First-principles data

[hybrid DFT (HSE06)] orthorhombic Rb2CdPb (space group Cmcm): atomic volume = 44.1 Å³ per atom
[HSE12s] (100) tetragonal CaScTaIr2 surface (space group I-4m2), 6.5 Å thick layer: calculated band gap = 0.00 eV
[BEEF-vdW] hexagonal Co3Ni2Ag (space group P-6m2): mean density of states in a window of roughly ±0.2 eV centred on EF = 1.056 states/eV per atom, near-EF spin polarization = -71.68 %, largest atomic spin magnetic moment = 1.714 Bohr magnetons
[hybrid DFT (HSE06)] MgCrAlO4 (space group Imma): ΔHf = -2.58 eV/atom